Calculated properties

Task: estimate the PBEsol result for Mg2ZnCdSe4 (I-4, tetragonal).
Answer: elastic constant C13 45.64 GPa, elastic constant C33 66.21 GPa, elastic constant C44 25.06 GPa, Poisson's ratio (Hill average) 0.350, longitudinal speed of sound in a polycrystal 4.146 km/s and transverse speed of sound in a polycrystal 1.991 km/s

Task: estimate the HSE12s result for MoRuAg (I4mm, tetragonal).
Answer: elastic constant C13 118.8 GPa, elastic constant C33 212.0 GPa, elastic constant C44 83.94 GPa, Poisson's ratio (Hill average) 0.288, longitudinal speed of sound in a polycrystal 5.002 km/s and transverse speed of sound in a polycrystal 2.727 km/s

Q: What does PBEsol give for ZrPdIn2 (P4/mmm, tetragonal)?
A: The elastic constant C13 is 105.0 GPa, the elastic constant C33 is 145.7 GPa, the elastic constant C44 is 78.07 GPa, the Drude plasma energy (mean over directions) is 4.847 eV, the Drude plasma energy (in the basal plane) is 4.738 eV and the Drude plasma energy (along c) is 5.057 eV.

Q: What does PBEsol give for Fe6SnGe (P4/mmm, tetragonal)?
A: The elastic constant C13 is 178.3 GPa, the elastic constant C33 is 224.7 GPa, the elastic constant C44 is 112.8 GPa, the largest spin moment on one atom is 2.249 μB, the Poisson's ratio (Hill average) is 0.347 and the longitudinal speed of sound in a polycrystal is 5.637 km/s.

Q: What does PBEsol give for KNaCdTe2 (I-4m2, tetragonal)?
A: The elastic constant C13 is 9.82 GPa, the elastic constant C33 is 35.13 GPa, the elastic constant C44 is 0.92 GPa and the Poisson's ratio (Hill average) is 0.382.

Task: estimate the HSE06 result for SrZnC2O6 (R-3, rhombohedral).
Answer: elastic constant C13 61.40 GPa, elastic constant C33 100.5 GPa, elastic constant C44 30.70 GPa, Poisson's ratio (Hill average) 0.341, longitudinal speed of sound in a polycrystal 5.888 km/s and transverse speed of sound in a polycrystal 2.896 km/s

Task: estimate the PBEsol result for Li2Sr2PBi (P-6m2, hexagonal).
Answer: elastic constant C13 20.59 GPa, elastic constant C33 55.59 GPa, elastic constant C44 31.68 GPa, Poisson's ratio (Hill average) 0.192, longitudinal speed of sound in a polycrystal 4.066 km/s and transverse speed of sound in a polycrystal 2.511 km/s

Q: What does PBEsol give for La4Y2O9 (P-3m1)?
A: The elastic constant C13 is 90.95 GPa, the elastic constant C33 is 146.4 GPa, the elastic constant C44 is 69.57 GPa, the Poisson's ratio (Hill average) is 0.361, the longitudinal speed of sound in a polycrystal is 5.351 km/s and the transverse speed of sound in a polycrystal is 2.498 km/s.

Task: estimate the PBEsol result for CuAgZnTiS4 (I-4, tetragonal).
Answer: elastic constant C13 70.31 GPa, elastic constant C33 91.26 GPa, elastic constant C44 19.11 GPa, Poisson's ratio (Hill average) 0.405, longitudinal speed of sound in a polycrystal 4.835 km/s and transverse speed of sound in a polycrystal 1.928 km/s

Task: estimate the HSEsol result for Sc2HfGa (P4/mmm).
Answer: elastic constant C13 74.74 GPa, elastic constant C33 112.8 GPa, elastic constant C44 96.08 GPa, Poisson's ratio (Hill average) 0.235, longitudinal speed of sound in a polycrystal 4.891 km/s and transverse speed of sound in a polycrystal 2.879 km/s

Q: What does PBEsol give for TiSi2C3 (P3m1, trigonal)?
A: The elastic constant C13 is 92.10 GPa, the elastic constant C33 is 422.9 GPa, the elastic constant C44 is 32.16 GPa and the Poisson's ratio (Hill average) is 0.323.

Task: estimate the PBEsol result for BeAg2I4 (I-42m, tetragonal).
Answer: elastic constant C13 16.97 GPa, elastic constant C33 27.08 GPa, elastic constant C44 11.25 GPa, Poisson's ratio (Hill average) 0.326, longitudinal speed of sound in a polycrystal 2.289 km/s and transverse speed of sound in a polycrystal 1.164 km/s